Simulation summary

Hf$_{2}$Fe$_{3}$Sn [P6$_{3}$/mmc] | r2SCAN | orbital-resolved DOS at E$_{F}$ for Hf 5d (eV⁻¹ per Hf atom): 0.63 | orbital-resolved DOS at E$_{F}$ for Fe 3d (eV⁻¹ per Fe atom): 0.41 | orbital-resolved DOS at E$_{F}$ for Sn 5s (eV⁻¹ per Sn atom): 0.013 | orbital-resolved DOS at E$_{F}$ for Sn 5p (eV⁻¹ per Sn atom): 0.11
V$_{3}$S$_{5}$ [P-1] | r2SCAN | orbital-resolved DOS at E$_{F}$ for V 3d (eV⁻¹ per V atom): 0.69 | orbital-resolved DOS at E$_{F}$ for S 3p (eV⁻¹ per S atom): 0.13
Sr$_{3}$Zn$_{4}$ [Immm] | r2SCAN | orbital-resolved DOS at E$_{F}$ for Sr 4d (eV⁻¹ per Sr atom): 1.16 | orbital-resolved DOS at E$_{F}$ for Zn 3d (eV⁻¹ per Zn atom): 0.006
EuAu$_{5}$ [P6/mmm] | r2SCAN | orbital-resolved DOS at E$_{F}$ for Eu 5d (eV⁻¹ per Eu atom): 0.55 | orbital-resolved DOS at E$_{F}$ for Eu 4f (eV⁻¹ per Eu atom): 0.40 | orbital-resolved DOS at E$_{F}$ for Au 5d (eV⁻¹ per Au atom): 0.089
YPd$_{2}$Ga$_{2}$ [I4/mmm] | r2SCAN | orbital-resolved DOS at E$_{F}$ for Y 4d (eV⁻¹ per Y atom): 0.80 | orbital-resolved DOS at E$_{F}$ for Pd 4d (eV⁻¹ per Pd atom): 0.27 | orbital-resolved DOS at E$_{F}$ for Ga 4s (eV⁻¹ per Ga atom): 0.062 | orbital-resolved DOS at E$_{F}$ for Ga 4p (eV⁻¹ per Ga atom): 0.54
La$_{3}$Mg$_{4}$Pt$_{4}$ [Immm] | r2SCAN | orbital-resolved DOS at E$_{F}$ for La 5d (eV⁻¹ per La atom): 0.92 | orbital-resolved DOS at E$_{F}$ for La 4f (eV⁻¹ per La atom): 0.10 | orbital-resolved DOS at E$_{F}$ for Pt 5d (eV⁻¹ per Pt atom): 0.13
Sr$_{3}$Rh$_{8}$B$_{6}$ [Fmmm] | r2SCAN | orbital-resolved DOS at E$_{F}$ for Sr 4d (eV⁻¹ per Sr atom): 0.13 | orbital-resolved DOS at E$_{F}$ for Rh 4d (eV⁻¹ per Rh atom): 0.28 | orbital-resolved DOS at E$_{F}$ for B 2p (eV⁻¹ per B atom): 0.25
La$_{5}$Mg$_{4}$Al$_{4}$ [I4/m] | r2SCAN | orbital-resolved DOS at E$_{F}$ for La 5d (eV⁻¹ per La atom): 1.07 | orbital-resolved DOS at E$_{F}$ for La 4f (eV⁻¹ per La atom): 0.085 | orbital-resolved DOS at E$_{F}$ for Al 3p (eV⁻¹ per Al atom): 0.49
ZrTiZn$_{17}$ [R3m] | r2SCAN | orbital-resolved DOS at E$_{F}$ for Zr 4d (eV⁻¹ per Zr atom): 1.09 | orbital-resolved DOS at E$_{F}$ for Ti 3d (eV⁻¹ per Ti atom): 2.00 | orbital-resolved DOS at E$_{F}$ for Zn 3d (eV⁻¹ per Zn atom): 0.006
Y$_{2}$CuSn$_{3}$ [Fmmm] | r2SCAN | orbital-resolved DOS at E$_{F}$ for Y 4d (eV⁻¹ per Y atom): 0.62 | orbital-resolved DOS at E$_{F}$ for Cu 3d (eV⁻¹ per Cu atom): 0.060 | orbital-resolved DOS at E$_{F}$ for Sn 5s (eV⁻¹ per Sn atom): 0.022 | orbital-resolved DOS at E$_{F}$ for Sn 5p (eV⁻¹ per Sn atom): 0.14
MgRhCuIn [F-43m] | r2SCAN | orbital-resolved DOS at E$_{F}$ for Rh 4d (eV⁻¹ per Rh atom): 0.68 | orbital-resolved DOS at E$_{F}$ for Cu 3d (eV⁻¹ per Cu atom): 0.098 | orbital-resolved DOS at E$_{F}$ for In 5s (eV⁻¹ per In atom): 0.071 | orbital-resolved DOS at E$_{F}$ for In 5p (eV⁻¹ per In atom): 0.50
FePd$_{2}$ [I4/mmm] | r2SCAN | orbital-resolved DOS at E$_{F}$ for Fe 3d (eV⁻¹ per Fe atom): 0.79 | orbital-resolved DOS at E$_{F}$ for Pd 4d (eV⁻¹ per Pd atom): 0.27
Sr$_{2}$Co$_{3}$RuGe$_{4}$ [P-4m2] | r2SCAN | orbital-resolved DOS at E$_{F}$ for Sr 4d (eV⁻¹ per Sr atom): 0.20 | orbital-resolved DOS at E$_{F}$ for Co 3d (eV⁻¹ per Co atom): 0.46 | orbital-resolved DOS at E$_{F}$ for Ru 4d (eV⁻¹ per Ru atom): 0.57 | orbital-resolved DOS at E$_{F}$ for Ge 4s (eV⁻¹ per Ge atom): 0.031 | orbital-resolved DOS at E$_{F}$ for Ge 4p (eV⁻¹ per Ge atom): 0.21
CoNi [Pmma] | r2SCAN | orbital-resolved DOS at E$_{F}$ for Co 3d (eV⁻¹ per Co atom): 0.50 | orbital-resolved DOS at E$_{F}$ for Ni 3d (eV⁻¹ per Ni atom): 0.41
Mn [Cmcm] | r2SCAN | orbital-resolved DOS at E$_{F}$ for Mn 3d (eV⁻¹ per Mn atom): 0.52
La2Au3As3 [P63/mcm] | r²SCAN+rVV10 | orbital-resolved DOS at E$_{F}$ for La 5d (eV⁻¹ per La atom): 0.073 | orbital-resolved DOS at E$_{F}$ for La 4f (eV⁻¹ per La atom): 0.023 | orbital-resolved DOS at E$_{F}$ for Au 5d (eV⁻¹ per Au atom): 0.016 | orbital-resolved DOS at E$_{F}$ for As 4s (eV⁻¹ per As atom): 0.006 | orbital-resolved DOS at E$_{F}$ for As 4p (eV⁻¹ per As atom): 0.034
Ni$_{3}$Te$_{2}$ [P2$_{1}$/m] | r2SCAN | orbital-resolved DOS at E$_{F}$ for Ni 3d (eV⁻¹ per Ni atom): 0.85 | orbital-resolved DOS at E$_{F}$ for Te 5s (eV⁻¹ per Te atom): 0.023 | orbital-resolved DOS at E$_{F}$ for Te 5p (eV⁻¹ per Te atom): 0.46
NaBi [P4/mmm] | r²SCAN+rVV10 | orbital-resolved DOS at E$_{F}$ for Bi 6s (eV⁻¹ per Bi atom): 0.031 | orbital-resolved DOS at E$_{F}$ for Bi 6p (eV⁻¹ per Bi atom): 0.59
LaSc$_{4}$S$_{6}$ [Cmcm] | r2SCAN | orbital-resolved DOS at E$_{F}$ for La 5d (eV⁻¹ per La atom): 0.16 | orbital-resolved DOS at E$_{F}$ for La 4f (eV⁻¹ per La atom): 0.094 | orbital-resolved DOS at E$_{F}$ for Sc 3d (eV⁻¹ per Sc atom): 0.79 | orbital-resolved DOS at E$_{F}$ for S 3p (eV⁻¹ per S atom): 0.049
Ta$_{2}$Nb$_{8}$Rh [C2/m] | r2SCAN | orbital-resolved DOS at E$_{F}$ for Ta 5d (eV⁻¹ per Ta atom): 0.95 | orbital-resolved DOS at E$_{F}$ for Nb 4d (eV⁻¹ per Nb atom): 0.86 | orbital-resolved DOS at E$_{F}$ for Rh 4d (eV⁻¹ per Rh atom): 0.31
MnPtGe [Pnma] | r2SCAN | orbital-resolved DOS at E$_{F}$ for Mn 3d (eV⁻¹ per Mn atom): 0.20 | orbital-resolved DOS at E$_{F}$ for Pt 5d (eV⁻¹ per Pt atom): 0.17 | orbital-resolved DOS at E$_{F}$ for Ge 4s (eV⁻¹ per Ge atom): 0.040 | orbital-resolved DOS at E$_{F}$ for Ge 4p (eV⁻¹ per Ge atom): 0.30
Sc11Rh4Ga9 [Cmmm] | r2SCAN | orbital-resolved DOS at E$_{F}$ for Sc 3d (eV⁻¹ per Sc atom): 0.66 | orbital-resolved DOS at E$_{F}$ for Rh 4d (eV⁻¹ per Rh atom): 0.25 | orbital-resolved DOS at E$_{F}$ for Ga 4s (eV⁻¹ per Ga atom): 0.020 | orbital-resolved DOS at E$_{F}$ for Ga 4p (eV⁻¹ per Ga atom): 0.28
SrPdAgSb2 [I-4m2] | r²SCAN+rVV10 | orbital-resolved DOS at E$_{F}$ for Sr 4d (eV⁻¹ per Sr atom): 0.17 | orbital-resolved DOS at E$_{F}$ for Pd 4d (eV⁻¹ per Pd atom): 0.23 | orbital-resolved DOS at E$_{F}$ for Ag 4d (eV⁻¹ per Ag atom): 0.051 | orbital-resolved DOS at E$_{F}$ for Sb 5s (eV⁻¹ per Sb atom): 0.027 | orbital-resolved DOS at E$_{F}$ for Sb 5p (eV⁻¹ per Sb atom): 0.31
La$_{2}$Pt$_{15}$Au$_{2}$ [R-3m] | r2SCAN | orbital-resolved DOS at E$_{F}$ for La 5d (eV⁻¹ per La atom): 0.21 | orbital-resolved DOS at E$_{F}$ for La 4f (eV⁻¹ per La atom): 0.051 | orbital-resolved DOS at E$_{F}$ for Pt 5d (eV⁻¹ per Pt atom): 0.71 | orbital-resolved DOS at E$_{F}$ for Au 5d (eV⁻¹ per Au atom): 0.16